DFT results

With hybrid DFT (HSE06), we obtain for indium aluminum nitride (InAl3N4) (space group R3m, #160) (under biaxial strain of +3.6% in the (0001) plane, other dimensions fixed) a theoretical lowest direct band-gap energy E_dir of 2.418 eV.
Calculations on magnesium cadmium telluride (MgCdTe2) (space group Pmc21, #26) with DFT-PBEsol yield a theoretical lowest direct band-gap energy E_dir of 1.484 eV.